Calculated properties

## trigonal rubidium sodium zirconium chloride RbNaZrCl6 in P-31c
r2SCAN+rVV10 results
calculated smallest valence-to-conduction band separation at the same k-point: 4.28 eV

## K2LiCoF6 in Immm
HSE06 results
calculated smallest valence-to-conduction band separation at the same k-point: 4.05 eV

## monoclinic sodium copper tin sulfide NaCuSnS3 in P21/m
HSE06 results
calculated smallest valence-to-conduction band separation at the same k-point: 0.88 eV
calculated E_g (with SOC): 0.87 eV
calculated lowest direct bandgap including spin-orbit interaction: 0.88 eV

## monoclinic AsBa4Br2Rh in P2/m
HSE06 results
calculated smallest valence-to-conduction band separation at the same k-point: 1.52 eV
calculated E_g (with SOC): 1.20 eV